First-principles data

Within DFT-r2SCAN, a metal–insulator–metal stack of a-HfO₂ between TiN(001) electrodes, with 5.2 more O atoms per nm² (interface (1)) (remark: one small model of the interface) is found to have an interfacial N–Hf bond density between electrode and oxide of 1.7 per nm², a mean length of N-Hf bonds joining the electrode to the oxide of 2.78 Å, an interfacial Ti–O bond density between electrode and oxide of 11.2 per nm² and a mean length of Ti-O bonds joining the electrode to the oxide of 1.83 Å. Within DFT-r2SCAN, a stack of amorphous HfO2 between TaN(001) electrodes with 4.8 more O per nm² (interface 1) (remark: one small model of the interface) is found to have an interfacial N–Hf bond density between electrode and oxide of 2.4 per nm², a mean length of N-Hf bonds joining the electrode to the oxide of 2.36 Å, an interfacial Ta–O bond density between electrode and oxide of 14.3 per nm² and a mean length of Ta-O bonds joining the electrode to the oxide of 2.04 Å.